Crystal  Space group  System  measured  Functional  Remark  Result
monoclinic Li2ZrO3  C2/c  -  -  the study of doping limits (r2SCAN, against HSE06's band edges)  -  n-type doping limit below the conduction-band bottom 0.42 eV; p-type doping limit above the valence-band top 1.80 eV
lithium protactinium iridium selenide Li12Pa3IrSe16  #1  -  -  DFT-HSE06  -  theoretical band gap 0.54 eV
Cd3Se2S  #9  Cl_Se  -  the study of a defect (r2SCAN+rVV10, against HSE06's band edges)  -  defect's formation energy in mid-gap, under the growth that favours it -0.14 eV
GdAuTe2  P-421m  -  -  r2SCAN+rVV10  the magnetic order is undecided  net moment 0.00 μB/atom
vanadium gallium nitride V3Ga2N  #213  -  -  r2SCAN+rVV10, quasi-harmonic to first order  -  mean linear thermal expansion at 300 K by r2SCAN 8.5 10⁻⁶/K; mean linear thermal expansion from 300 to 1000 K by r2SCAN 9.7 10⁻⁶/K; mean Grüneisen parameter at 300 K by r2SCAN 1.78; thermal pressure coefficient at 300 K by r2SCAN 5.45 MPa/K
intermetallic LiPdIn4  #140  -  -  r2SCAN+rVV10  -  net moment 0.00 μB/atom
intermetallic VNiAl  #99  (001) facet, slab: large  -  the study of adsorption in BEEF-vdW (on RPBE's structures)  -  spread of the adsorption energy of OH over BEEF-vdW's ensemble 0.24 eV
intermetallic CaMg8Pd4  #139  -  -  DFT-r2SCAN  -  volume 19.2 Å³/atom
NdMn2Si2  I4/mmm  (105) surface  -  DFT-r2SCAN  -  work function 3.63 eV
calcium mercury zinc telluride Ca2HgZnTe4  #121  -  -  DFT-r2SCAN  -  energy of formation -0.95 eV/atom
GdMgIn  P-62m  (11-21) surface  -  RPBE  -  adsorption energy of H by RPBE -0.74 eV; adsorption energy of OH by RPBE -2.16 eV; adsorption energy of H less that of OH by RPBE 1.41 eV
AgTeSe  #13  -  -  r2SCAN+rVV10  -  theoretical band gap 0.00 eV
Cu3Au-type ScIr3  -  -  -  r2SCAN+rVV10  -  density 17.32 g/cm³; energy above competing phases -1 meV/atom; cohesive energy 7.40 eV/atom; states at Fermi level 1.06 per eV per atom
CaCN2  #166  -  -  r2SCAN+rVV10  -  net moment 0.00 μB/atom
monoclinic Ga2Se3  -  -  band gap = 1.98 eV (β, 300 K, electrical)  DFT-HSE06  -  theoretical least direct gap 2.14 eV; theoretical band gap with spin-orbit coupling 2.08 eV
calcium gallium oxide Ca2Ga2O5  #46  Na_Ca  -  the study of a defect (r2SCAN, against HSE06's band edges, with one trapped carrier's self-interaction removed)  -  defect's formation energy in mid-gap, under the growth that favours it 0.20 eV; defect's formation energy in mid-gap on its cheapest site, under the growth that favours it 0.20 eV
indium aluminum phosphide In2AlP3  #119  -  -  derived from a search for surface states (r2SCAN+rVV10)  may differ on a face or cut of like energy  share of the crystal's semilocal gap that the face keeps 80 %
PbZn2GeN4  #31  -  -  DFT-r2SCAN  -  electronic permittivity by r2SCAN 9.65
c-Zr3N4  #220  C_i  -  r2SCAN, against HSE06's band edges  -  defect's donor level, below the conduction-band bottom 0.27 eV; defect's deepest level, from the nearer band edge 0.76 eV
molybdenum arsenide MoAs  #187  -  -  DFT-r2SCAN  -  density 8.79 g/cm³; energy above competing phases 38 meV/atom; cohesive energy 4.52 eV/atom; states at Fermi level 0.42 per eV per atom
intermetallic MnZn15  #187  -  -  DFT-r2SCAN  -  theoretical band gap 0.00 eV
Mn7Sb10O18I8  P-1  -  -  r2SCAN+U+rVV10  the magnetic order is undecided  net moment 0.12 μB/atom
TiS3  P21/m  -  -  rev-vdW-DF2  -  energy of formation -1.09 eV/atom
ordered Hg0.25Zn0.75Se  #215  -  -  DFT (LDA)  -  bulk modulus 68 GPa